Computed values

a V_O defect in the TiN(001)–a-HfO2–TiN(001) sandwich (2.0 Å from the terminating plane of the electrode at interface 1, local bonding 2 Hf + 1 Ti, density per area 8.6×10¹³ cm⁻²) was studied in r2SCAN (remark: one site in one model; not checked against measurements), where its defect formation energy at the electrode Fermi level, referenced to O2 molecules equals 6.02 eV, its gettering energy of this site's O into interior interstitial sites of the electrode (negative = favorable) equals 7.62 eV, its energy cost of moving oxygen from this site into an existing nitrogen vacancy in the electrode (negative when favourable) equals 1.39 eV and its reaction energy for moving this site's oxygen atom to the nearer interface (negative = exothermic) equals 1.85 eV.